Calculated properties

Compound & Symmetry & System & Functional & Remark & Result \\
\hline
MoVS4 & P-6m2 & Sb substituting for V, 1 in 4 & SCAN & - & density of states within about 0.4 eV of the Fermi level 0.140 states/eV per atom; spin polarisation near the Fermi level 0.04 %; net spin moment of the cell 3.746 μB; largest spin moment on one atom 1.213 μB \\
hexagonal WC & P-6m2 & N substituting for C, 1 in 18 & PBEsol & - & density of states within about 0.4 eV of the Fermi level 0.120 states/eV per atom \\
NbW$_{2}$MoS$_{8}$ & P3m1, #156 & - & vdW-DF-C09 & doubtful & density of states within about 0.4 eV of the Fermi level 0.187 states/eV per atom \\
Ti$_{2}$CN & Pmmm, #47 & Zr on the Ti site (ZrTi) (next to 6 N), x_Zr = 16.7% & rSCAN & - & density of states within about 0.4 eV of the Fermi level 0.289 states/eV per atom \\
MnRu$_{3}$ & P6$_{3}$/mmc, #194 & - & LDA & - & density of states within about 0.4 eV of the Fermi level 0.911 states/eV per atom \\
Mn$_{3}$Sn & P6$_{3}$/mmc, #194 & Pb on the Sn site (PbSn), 1-in-6 replacement & PBE & - & density of states within about 0.4 eV of the Fermi level 1.041 states/eV per atom; spin polarisation near the Fermi level 24.25 %; net spin moment of the cell 30.29 μB; largest spin moment on one atom 1.715 μB \\
B2 RuSi & - & As on the Si site (AsSi), 1-in-16 replacement & rSCAN & - & density of states within about 0.4 eV of the Fermi level 0.176 states/eV per atom \\
GdCo$_{3}$Ni$_{2}$ & Cmmm, #65 & - & PBEsol & not the ground state & density of states within about 0.4 eV of the Fermi level 1.367 states/eV per atom; spin polarisation near the Fermi level -59.06 %; largest spin moment on one atom 6.802 μB \\